- asymmetric coincidence-site-lattice boundary Σ23 (5 -14 3)/(-5 -13 6) in bcc Mo, misoriented by 40.5°, with interstitial C, number 1 of 82 candidate sites, most stable first, ranked by a machine-learned force field, solute areal density 0.66 nm⁻²: r2SCAN minimum C-Mo internuclear distance 2.16 Å, carbon solute charge by Bader partitioning -1.53 e, Voronoi volume of the carbon solute atom 10.2 Å3